First-principles data

HfVSi [I4/mmm] / r2SCAN / d ln μ/d ln V of the magnetic moment μ 12.1 / hydrostatic bulk modulus 152 GPa
SrLa₄Y₃Te₈ [R3̄m] / r²SCAN+rVV10 / avg. Bader vol. (Sr) 18.8 Å3 / avg. Bader vol. (La) 25.1 Å3 / avg. Bader vol. (Y) 17.6 Å3 / avg. Bader vol. (Te) 42.7 Å3
Na₂Ag₂NpTe₄ [C2/m] / r²SCAN+rVV10 / net magnetic moment μ 0.00 μ_B/atom
Mg₃TeO₆ (magnesium orthotellurate) [P2₁/c] / r2SCAN / conduction-band density-of-states effective mass 0.44 m₀ / conduction-band effective DOS at 300 K 7.4e+18 cm⁻³ / energy distance from the lowest conduction band to the next 1.11 eV / hole effective mass mh* 5.7 m₀ / density-of-states mass md* for holes 11 m₀ / valence-band effective DOS at 300 K 9e+20 cm⁻³